Simulation summary

At the transition-state theory on rev-vdW-DF2//r2SCAN+rVV10 level, the reaction [C2H5S]* + HfCl4 → Cl* + [C2H5S]HfCl3 at a full inhibitor layer of ethanethiol (bound by EtSH + OH* → C2H5S* + H2O; 3.3 per nm²), less one molecule per cell, on a-HfO₂ slab with 6.7 surface OH per nm² (1.19 nm² periodic slab, gas held at 10 Pa) (remark: not checked against measurements; from a constrained structure, not a true saddle; in the adsorbed product the ligand only bridges to the surface; one patch of a glass that a learned potential made; the true top may be higher; with estimated vibrations) shows a log10 of the backward rate constant (s⁻¹) at 250 °C of 7.7. At the transition-state theory on rev-vdW-DF2//r2SCAN+rVV10 level, the reaction Mo(PhEt)2 → Mo(PhEt)* + PhEt* (Mo(PhEt)2 = bis(ethylbenzene)molybdenum) on clean Pt(111) (1.07 nm² periodic slab, gas held at 10 Pa) (remark: this method missed its lab check on sticking probabilities; from a constrained structure, not a true saddle; its electronic state is in doubt; with estimated vibrations) shows a log10 of the backward rate constant (s⁻¹) at 250 °C of 0.8. According to transition-state theory on rev-vdW-DF2//r2SCAN+rVV10, the reaction N-H* + PCl3 → N-PCl2* + HCl on amorphous Si3N4 with 4.3 NH2 and 4.3 NH per nm² (1.16 nm² cell, gas at 10 Pa) (remark: this method missed its lab check on sticking probabilities; its edge-sharing tetrahedra may be unusually reactive; one patch of a glass that a learned potential made; the adsorbed by-product has given its proton to another atom; the slab has a lower form) has a log10 of the backward rate constant (s⁻¹) at 250 °C of 0.0. At the transition-state theory on rev-vdW-DF2//r2SCAN+rVV10 level, the reaction Hf(NMe2)4 → C8H23HfN4* + H* (by C-H scission; Hf(NMe2)4 = tetrakis(dimethylamido)hafnium) at a full inhibitor layer of butanethiol (bound by BuSH → C4H9S* + ½ H2; 5.9 per nm²), less one molecule per cell, on clean Mo(110) (1.54 nm² periodic slab, gas held at 10 Pa) (remark: not checked against measurements; a higher saddle may lie on the way; a product has no bond to the surface, and might desorb; an unconfirmed saddle; with estimated vibrations) shows a log10 of the backward rate constant (s⁻¹) at 250 °C of -4.9. At the transition-state theory on optB88-vdW//r2SCAN+rVV10 level, the reaction O-H* + Hf(OiPr)4 → O-Hf(OiPr)3* + iPrOH (Hf(OiPr)4 = tetraisopropoxohafnium) at a full inhibitor layer of bis(dimethylamino)dimethylsilane (bound by SiMe2(NMe2)2 + H* → SiC4H12N* + C2H7N; 2.1 per nm²), less one molecule per cell, on a-SiO₂ slab with 4.1 surface OH per nm² (1.45 nm² periodic slab, gas held at 10 Pa) (remark: not checked against measurements; an unconfirmed saddle; one patch of a glass that a learned potential made; the reference layer relaxed to a lower form; the slab has a lower form; with estimated vibrations) shows a log10 of the backward rate constant (s⁻¹) at 250 °C of 6.0 and a decadic logarithm of the reaction probability per incident molecule at 250 °C of 0.0. According to transition-state theory on optB88-vdW//r2SCAN+rVV10, the reaction Hf(MeCp)2Me(OMe) → C14H19HfO* + H* (by C-H scission; Hf(MeCp)2Me(OMe) = methoxo(methyl)bis(methylcyclopentadienyl)hafnium) at a full inhibitor layer of ethanol (bound by EtOH → C2H5O* + ½ H2; 6.7 per nm²), less one molecule per cell, on clean W(110) (1.48 nm² periodic slab, gas held at 10 Pa) (remark: not checked against measurements; a product has no bond to the surface, and might desorb; the reference layer relaxed to a lower form; with estimated vibrations) has a log10 of the backward rate constant (s⁻¹) at 250 °C of 2.9. At the transition-state theory on r2SCAN+rVV10 level, the reaction Si-H* + Ru(cymene)(chd) → Si-Ru(cymene)(chd·H)* (Ru(cymene)(chd) = (1,3-cyclohexadiene)(p-cymene)ruthenium) on H-passivated Si(100)-2×1 with each dimer atom bonded to one H (1.18 nm² periodic slab, gas held at 10 Pa) (remark: this method missed its lab check on sticking probabilities; a lower path may exist; the path runs on past a lower product; the saddle covers only part of the step; with estimated vibrations) shows a log10 of the backward rate constant (s⁻¹) at 250 °C of -1.1. At the transition-state theory on r2SCAN+rVV10 level, the reaction MoCl5 → MoCl4* + Cl* at a full inhibitor layer of butyltrihydroxysilane (bound by Si(nBu)(OH)3 → SiC4H11O3* + ½ H2; 5.6 per nm²), less one molecule per cell, on clean TiN(100) surface (1.78 nm² periodic slab, gas held at 10 Pa) (remark: not checked against measurements; a product has no bond to the surface, and might desorb; an unconfirmed saddle; with estimated vibrations) shows a log10 of the backward rate constant (s⁻¹) at 400 °C of 4.8. At the transition-state theory on optB88-vdW//r2SCAN+rVV10 level, the reaction Hf(OtBu)4 → Hf(OtBu)3* + OtBu* (Hf(OtBu)4 = tetrakis(tert-butoxo)hafnium) at a full inhibitor layer of butanethiol (bound by BuSH → C4H9S* + ½ H2; 6.1 per nm²) on bare Cu(111) (1.48 nm² cell, gas at 10 Pa) (remark: not checked against measurements; a higher saddle may lie on the way; a product has no bond to the surface, and might desorb; a surface atom is drawn up, over an unknown barrier; an inhibitor lifts off the surface, over an unknown barrier; an unconfirmed saddle; includes a rearrangement of the surface; the inhibitors move aside, over an unknown barrier; with estimated vibrations) shows a log10 of the backward rate constant (s⁻¹) at 250 °C of 10.5. At the transition-state theory on ωB97M-V//r2SCAN+rVV10 level, the reaction MoF6 → MoF5* + F* on F-terminated amorphous Al₂O₃ (7.2 F nm⁻²) (1.11 nm² periodic slab, gas held at 10 Pa) (remark: r2SCAN+rVV10 missed its lab check on sticking probabilities; a lower, reacted state exists; one patch of a glass that a learned potential made; the slab has a lower form) shows a log10 of the backward rate constant (s⁻¹) at 250 °C of 11.6. At the transition-state theory on HSE06-D3(BJ)//r2SCAN+rVV10 level, the reaction [C2H5O]* + HfCl4 → Cl* + [C2H5O]HfCl3* at a full inhibitor layer of ethanol (bound by EtOH + OH* → C2H5O* + H2O; 4.5 per nm²) on hydroxylated monoclinic ZrO₂ (1̄11) surface with a bridging OH density of 4.5 nm⁻² (1.33 nm² periodic slab, gas held at 10 Pa) (remark: not checked against measurements; from a constrained structure, not a true saddle; in the adsorbed product the ligand only bridges to the surface; other bonds change too; with estimated vibrations) shows a log10 of the backward rate constant (s⁻¹) at 250 °C of -8.1. At the transition-state theory on ωB97M-V//r2SCAN+rVV10 level, the reaction O-H* + Si(nPr)(OMe)3 → O-Si(nPr)(OMe)2* + MeOH (Si(nPr)(OMe)3 = trimethoxy(propyl)silane) on amorphous Ta2O5 with 4.7 OH per nm² (1.27 nm² cell, gas at 10 Pa) (remark: r2SCAN+rVV10 missed its lab check on sticking probabilities; one patch of a glass that a learned potential made; other bonds change too; the saddle may be that of another motion; the slab has a lower form) shows a log10 of the backward rate constant (s⁻¹) at 250 °C of -3.2. According to transition-state theory on r2SCAN+rVV10, the reaction HfI4 → HfI3* + I* at a full inhibitor layer of trimethoxy(propyl)silane (bound by Si(nPr)(OMe)3 → SiC6H15O3* + ½ H2; 1.9 per nm²) on bare Ru(0001) (1.57 nm² cell, gas at 10 Pa) (remark: not checked against measurements; from a constrained structure, not a true saddle; other bonds change too; the inhibitors move aside, over an unknown barrier; the top may be a constrained point on the way into the layer; with estimated vibrations) has a log10 of the backward rate constant (s⁻¹) at 250 °C of -8.9. At the transition-state theory on rev-vdW-DF2//r2SCAN+rVV10 level, the reaction Ru(tmm)(CO)3 → Ru(tmm)(CO)2* + CO* (Ru(tmm)(CO)3 = tricarbonyl(trimethylenemethane)ruthenium) at a full inhibitor layer of 3-hexyne (bound by hexyne → C6H9* + H*; 2.6 per nm²), less one molecule per cell, on clean C54-TiSi₂(001) (1.57 nm² periodic slab, gas held at 10 Pa) (remark: not checked against measurements; other bonds change too; the slab has a lower form; with estimated vibrations) shows a log10 of the backward rate constant (s⁻¹) at 250 °C of 10.1. At the transition-state theory on rev-vdW-DF2//r2SCAN+rVV10 level, the reaction N-H* + Mo(NMe2)4 → N-Mo(NMe2)3* + HNMe2 (Mo(NMe2)4 = tetrakis(dimethylamido)molybdenum) on AlN(0001), with NH2 on three in four of the top Al atoms and NH3 on the rest (1.00 nm² cell, gas at 10 Pa) (remark: this method missed its lab check on sticking probabilities; a lower path may exist; a structure isn't fully relaxed; crowded by its periodic images; its electronic state is in doubt; the polar slab has an unscreened field) shows a log10 of the backward rate constant (s⁻¹) at 250 °C of -2.6. According to transition-state theory on HSE06-D3(BJ)//r2SCAN+rVV10, the reaction O-H* + Ru(EtCp)(dmpd) → O-Ru(EtCp)* + Hdmpd (Ru(EtCp)(dmpd) = (2,4-dimethylpentadienyl)(ethylcyclopentadienyl)ruthenium) on Cu2O(100) with 5.6 bridging OH per nm² (a model of copper's native oxide) (1.43 nm² cell, gas at 10 Pa) (remark: r2SCAN+rVV10 missed its lab check on sticking probabilities; the saddle may be that of another motion) has a log10 of the backward rate constant (s⁻¹) at 250 °C of 9.2 and a decadic logarithm of the reaction probability per incident molecule at 250 °C of -8.1.